Calculated properties

When CsTlMoBr6 in P-31c is calculated with r2SCAN+U+rVV10, the electron effective mass in the ab plane is 10 m_0 and the effective mass of electrons along the crystallographic c axis is 8.7 m_0.
When Au8Al3 in R-3c is calculated with r2SCAN, the compression modulus is 144 GPa.
We ran r2SCAN+rVV10 on NaGaCl4 (sodium tetrachlorogallate) in P2_12_12_1 and found that its pressure derivative of the band gap is 8.8 meV/GPa, its theoretical volumetric deformation potential of the energy gap is -0.15 eV, its theoretical volume deformation potential of the minimum direct band gap is -0.16 eV and its bulk modulus under hydrostatic loading is 16.5 GPa.
When La2NiNpS5 in Cmc2_1 is calculated with r2SCAN, the Bader volume averaged over La sites is 20.7 Å3, the Bader volume averaged over Ni sites is 12.8 Å3, the Bader volume averaged over Np sites is 20.1 Å3 and the Bader volume averaged over S sites is 25.4 Å3.
When 14H-carborundum is calculated with HSE06, the theoretical smallest valence-to-conduction band separation at the same k-point is 3.90 eV and the theoretical electronic band gap Eg with SOC included is 2.69 eV. In experiments on SiC (3C, F-43m), the smallest direct gap is 6.0 eV (298 K). In experiments on SiC (4H, P63mc), the band gap is 3.26 eV (300 K).
We ran r2SCAN+U on Co2InSnO6 in R3 and found that its energy above hull (E_hull) is 62 meV/atom, its density is 6.80 g/cc and its formation energy per atom including spin-orbit coupling is -1.592 eV/atom.
We ran HSE06 on K2LiMnBr5 in Cmc2_1 and found that its maximum magnitude of the atomic-sphere moment μ(Mn) is 4.42 Bohr magnetons.
When NaCaB5O6(OH)6·5H2O in P-1 is calculated with r2SCAN+rVV10, the principal component of the electric field gradient at the sodium site is 0.46 ×10²¹ V/m², the asymmetry parameter of the electric field gradient at Na is 0.87, the Na quadrupolar coupling magnitude is 1.16 MHz, the highest NQR transition frequency for Na is 0.651 MHz, the principal component of the electric field gradient at the calcium site is 1.16 ×10²¹ V/m² and the asymmetry parameter of the electric field gradient at Ca is 0.57.
When Ir2VIn in P4/mmm is calculated with r2SCAN, the electronic density of states N(EF) with SO coupling is 0.43 per eV per atom.
We ran r2SCAN on SrAg2Zn2 in I4/mmm and found that its compression modulus is 58 GPa.
We ran r2SCAN on SrPtZn4 in P-6m2 and found that its occupation n_5d per Pt atom is 9.4, its platinum 5d band centre (filled states only, Fermi level at zero) is -3.28 eV, its occupation n_3d per Zn atom is 10 and its zinc 3d band centre (filled states only, Fermi level at zero) is -7.60 eV.
We ran r2SCAN on BaAg2HfF8 in P2/m and found that its electron effective mass is 0.60 m_0.
We ran r2SCAN on Sr2PdAl4Si3 in P-4m2 and found that its reflectance at 450 nm is 56 %, its reflectance at 550 nm is 49 %, its reflectance at 633 nm is 53 % and its reflectance at 650 nm is 53 %.
We ran r2SCAN shifted to the HSE06 gap on K2Nd2IrO7 in R-3c and found that its refractive index at 589 nm (E ⊥ c) is 2.79 and its refractive index n in the crystallographic c direction at λ = 589 nm is 2.69.
We ran r2SCAN on Y6Au5Zn in Cmmm and found that its reflectance at 450 nm is 36 %, its reflectance at 550 nm is 41 %, its reflectance at 633 nm is 46 % and its reflectance at 650 nm is 49 %.
When Mg14GaBi in Amm2 is calculated with r2SCAN, the Bader volume averaged over Mg sites is 16.8 Å3, the Bader volume averaged over Ga sites is 37.5 Å3 and the Bader volume averaged over Bi sites is 47.7 Å3.